Calculated properties

Task: estimate the DFT (PBEsol) result for Fe7Ni (Pmmm, No. 47).
Answer: density of states within about 0.2 eV of the Fermi energy 1.186 states/eV per atom, near-E_F spin polarization -11.55 % and highest spin moment of any atom 2.549 Bohr magnetons

Task: estimate the vdW-DF-cx result for Sn2PSe2 (R-3m, No. 166) (ε_[11-20] = -0.8%, uniaxial).
Answer: density of states within about 0.2 eV of the Fermi energy 0.231 states/eV per atom

Q: What does PBEsol+SOC give for Ni2Cu3Ag3Al2 (Pm, No. 6)?
A: The density of states within about 0.2 eV of the Fermi energy is 0.561 states/eV per atom, the highest spin moment of any atom is 0.222 Bohr magnetons and the largest orbital moment magnitude on any atom is 0.024 Bohr magnetons.

Task: estimate the DFT (PBEsol) result for ZnNi5 (Cmmm, No. 65) (uniaxially strained by +3% along [100], zero transverse strain).
Answer: density of states within about 0.2 eV of the Fermi energy 1.285 states/eV per atom, near-E_F spin polarization -61.80 %, highest spin moment of any atom 0.451 Bohr magnetons, strain-induced change in total energy 8.228 meV/atom and uniaxial stress (tension positive) 7.820 GPa

Q: What does PBEsol+SOC give for Rh3Ni (P6_3/mmc, No. 194) (at 8 gigapascals)?
A: The density of states within about 0.2 eV of the Fermi energy is 1.474 states/eV per atom, the highest spin moment of any atom is 0.826 Bohr magnetons and the largest orbital moment magnitude on any atom is 0.040 Bohr magnetons.

Task: estimate the r2SCAN meta-GGA result for Ti2Si (I4/mcm) (on the lattice of Ti2Ge).
Answer: density of states within about 0.2 eV of the Fermi energy 0.505 states/eV per atom, modulus of rigidity (Hill average) 95.10 GPa, Young's modulus (Voigt–Reuss–Hill average) 226.6 GPa, elastic modulus C11 226.5 GPa, elastic modulus C12 86.92 GPa and elastic modulus C13 58.03 GPa

Task: estimate the DFT-LDA result for NiAu2CuIn2 (P3m1).
Answer: density of states within about 0.2 eV of the Fermi energy 0.310 states/eV per atom

Q: What does r²SCAN+SOC give for KNp2Te6 (Immm, No. 71) ((001) plane strained biaxially by +3%)?
A: The density of states within about 0.2 eV of the Fermi energy is 0.599 states/eV per atom and the largest orbital moment magnitude on any atom is 1.487 Bohr magnetons.